DFT results

ωB97M-V/SMD//B3LYP-D4 with no outer waters predicts that the [NbOF5]²⁻ anion in water (octahedral, S = 0) has an IAO charge on Nb of 1.97 e, a ⟨q_IAO⟩ of the F ligands of -0.63 e and an O(oxo) IAO charge of -0.81 e.